| compound | space group | case | theory | remark | result |
|---|---|---|---|---|---|
| Al4AsP2Sb | R3m | +1.5% biaxial strain in the (0001) plane | GFN1-xTB (tight binding) | - | energy relative to the unstrained cell 4.151 meV/atom; mean in-plane stress, positive in tension 1.948 GPa |
| C3Mg2 | C2/m | -1.5% biaxial strain in the (100) plane | LDA | - | energy relative to the unstrained cell 2.486 meV/atom; mean in-plane stress, positive in tension -2.556 GPa |
| 8H-SZn | - | +1.6% biaxial strain in the (11-20) plane | MACE-MPA-0 (machine-learned potential) | - | energy relative to the unstrained cell 4.002 meV/atom; mean in-plane stress, positive in tension 1.978 GPa |
| AuCdCsSe2 | Cmme | +1.5% biaxial strain in the (001) plane | PET-OMAD-S (machine-learned potential) | - | energy relative to the unstrained cell 0.888 meV/atom; mean in-plane stress, positive in tension 0.313 GPa |
| ordered Hf0.75Zr0.25O2 | P-4m2 | -2.25% biaxial strain in the (100) plane, other dimensions held | PBEsol | - | energy relative to the unstrained cell 15.93 meV/atom; mean in-plane stress, positive in tension -10.99 GPa |
| Pd3Zn | Pm-3m | +1.5% biaxial strain in the (001) plane | PET-OMAD-S (machine-learned potential) | - | energy relative to the unstrained cell 0.731 meV/atom; mean in-plane stress, positive in tension 0.531 GPa |
| Ga5In3S3Se5 | P3m1 | +1.5% biaxial strain in the (0001) plane | r2SCAN+D3(BJ) | - | energy relative to the unstrained cell 3.893 meV/atom; mean in-plane stress, positive in tension 1.612 GPa |
| S5TeZn6 | Cm | +2% uniaxial strain along [010] | r2SCAN | - | energy relative to the unstrained cell 2.315 meV/atom; uniaxial stress, positive in tension 1.754 GPa |
| CdPb3Se4 | C2/m | -0.75% biaxial strain in the (010) plane | GFN1-xTB (tight binding) | - | energy relative to the unstrained cell 0.989 meV/atom; mean in-plane stress, positive in tension -0.863 GPa |
| ordered Ge0.25Si0.75 | Cc | +1.5% uniaxial strain along [100] | PET-OMat-S (machine-learned potential) | - | energy relative to the unstrained cell 1.847 meV/atom; uniaxial stress, positive in tension 1.952 GPa |
| N2OZr2 | I4/mmm | +0.8% biaxial strain in the (001) plane | LAK | - | energy relative to the unstrained cell 1.280 meV/atom; mean in-plane stress, positive in tension 1.609 GPa |
| rock-salt CTa | - | +3% uniaxial strain along [111] | r2SCAN | doubtful | energy relative to the unstrained cell 13.68 meV/atom |